DFT results

When ScZrRuFe (space group #216) is calculated with HSE06, the mean density of states in a window of roughly ±0.2 eV centred on EF is 0.374 states/eV per atom and the average Fermi velocity is 7.380 10⁵ m/s.
When a (112̄0)-oriented surface of CoNiCu₃ (space group #160) (5.0-Å-thick slab) is calculated with PBEsol, the mean density of states in a window of roughly ±0.2 eV centred on EF is 0.956 states/eV per atom, the electron spin polarization in an energy window around EF is -51.50 % and the highest spin magnetic moment among all atomic sites is 1.857 Bohr magnetons.
When a (100)-oriented surface of Au₃SnSb₂ (space group #139) (6.0-Å-thick slab) is calculated with HSE06, the mean density of states in a window of roughly ±0.2 eV centred on EF is 0.474 states/eV per atom.
When a (101̄1)-oriented surface of Cu₃Al₂ (space group #166) (4.7-Å-thick slab) is calculated with PBEsol, the mean density of states in a window of roughly ±0.2 eV centred on EF is 0.449 states/eV per atom.
When a (001)-oriented surface of YScSb₂ (space group #59) (8.4-Å-thick slab) is calculated with r2SCAN, the mean density of states in a window of roughly ±0.2 eV centred on EF is 0.107 states/eV per atom.
When PdNi₂P (space group #63) is calculated with HSE03, the mean density of states in a window of roughly ±0.2 eV centred on EF is 0.335 states/eV per atom.
When MoIr2Al (space group P4/mmm) is calculated with HSE06, the mean density of states in a window of roughly ±0.2 eV centred on EF is 0.193 states/eV per atom and the average Fermi velocity is 10.06 10⁵ m/s.
When a (110)-oriented surface of Hf₂Nb₃TiC₆ (space group #12) (9.0-Å-thick slab) is calculated with r2SCAN, the mean density of states in a window of roughly ±0.2 eV centred on EF is 0.255 states/eV per atom.
We ran vdW-DF3-opt1 on a (110)-oriented surface of Hf₂NbCN₂ (space group #107) (11.2-Å-thick slab) and found that its mean density of states in a window of roughly ±0.2 eV centred on EF is 0.325 states/eV per atom.
We ran HSE12s on a (110)-oriented surface of Zr₂PdAl (space group #123) (8.5-Å-thick slab) and found that its mean density of states in a window of roughly ±0.2 eV centred on EF is 0.812 states/eV per atom.
When a (101̄1)-oriented surface of VSn (space group #191) (7.6-Å-thick slab) is calculated with SCAN+rVV10 (remark: doubtful: the average over energy may be far from the value at the Fermi level itself, and can even change the other way), the mean density of states in a window of roughly ±0.2 eV centred on EF is 0.847 states/eV per atom.
We ran r2SCAN on a (100)-oriented surface of Fe₃Pt₄Ni₂ (space group #12) (3.9-Å-thick slab) and found that its mean density of states in a window of roughly ±0.2 eV centred on EF is 0.690 states/eV per atom and its electron spin polarization in an energy window around EF is -57.20 %.